We ran r²SCAN on the (110) surface of zinc-blende GaSb (F-43m) and found that its surface energy is 0.57 J/m2.

We ran r2SCANh on Cr11Si24Sb (F222) and found that its magnetic moment is 0.03 μB/atom.